DFT results

compound & symmetry & system & method & result \\
\hline
monoclinic Ga2In2BAs5 & C2 & - & HSE12 & calculated energy band gap 0.91 eV \\
rhombohedral Hg5MgSe6 & R3 & - & r2SCAN & calculated energy band gap 0.00 eV \\
monoclinic Al2Se3S2 & Cm & at the lattice parameters of Ga2Se3S2 & HSE06 & elastic Debye temperature θ_D 264.9 K \\
Lu2C & P-3m1 & on the lattice of Sc2C & PBEsol+SOC & DOS within ~0.2 eV of E_F 0.765 states/eV per atom; mean magnitude of the group velocity on the Fermi surface 2.209 10⁵ m/s \\